Computed values

When TiSiN2O (space group Cc) (biaxially strained by +2.4% in the (001) plane) is calculated with DFT-PBEsol, the unit-cell parameter a is 9.772 Å, the b-axis lattice constant is 5.946 Å, the lattice parameter c is 4.973 Å, the theoretical density is 2.758 g/cm^3, the avg. NN distance rNN is 1.723 Å and the distance from silicon to the closest atom in its first coordination shell is 1.648 Å. We ran SevenNet-l3i5 (machine-learned potential) on GeSiO4 (space group P21) (uniaxial [100] strain of -3%) and found that its ΔE vs. the undeformed cell is 2.319 meV atom⁻¹ and its axial stress under uniaxial loading (tensile positive) is -1.606 GPa. We ran rev-vdW-DF2 on NbWSi4 (space group C2/m) and found that its N(E) within ~0.2 eV of EF is 0.261 states/eV per atom. When Si2GeN4 (space group P21/m) (uniaxial [010] strain of -2%) is calculated with GFN1-xTB (tight binding), the electron effective mass m* is 0.94 m₀.